When a neutral As atom on N's site in clean AlN(10-10) surface (1.23 nm² simulation cell) is calculated with r2SCAN+rVV10, the net atomic charge of As from Bader analysis, top layer is -2.11 e, the Bader charge of As in the second atomic layer is -2.18 e, the Bader charge of As in layer 4 is -2.29 e and the QTAIM charge of the As atom in the sixth atomic layer is -2.31 e.
We ran r2SCAN+rVV10 on As on Mg's site in Mg3CdTe4 [P-43m] (an ordered alloy) (remark: this charge state isn't settled) and found that its Bader charge of the As atom in charge state +2 is 0.23 e.
When an arsenic-for-bismuth substitution in rhombohedral bismuth(III) selenide [#166] is calculated with r2SCAN+rVV10, the Bader charge of the As atom in charge state 0 is 0.61 e.